{"compound": "CsKRb2Mg4Sb4", "space_group": "No. 107", "method": "vdW-DF3-opt1", "volume [Å³/atom]": 32.9}
{"compound": "Sc3Al2GaN6", "space_group": "No. 156", "method": "r2SCAN", "static dielectric constant": 11.5}